DFT results

HSE06 on r2SCAN geometries run on amorphous InGaZnO4 of low density (5.53 g/cm³), In atom (bonded to 5 O; to 6 O without the defect; 3.89 Å from the defect) at an O vacancy holding two H (charge 0; as two H on metals; the missing O was bonded to 1 In, 1 Ga and 1 Zn; nearest metals Zn at 2.6 Å, In at 2.6 Å, Ga at 2.7 Å, Zn at 2.9 Å and Zn at 3.2 Å) (remark: such values missed their lab check, which had only other elements; a learned potential made the glass) finished: QCC C_Q for In-115 = 365 MHz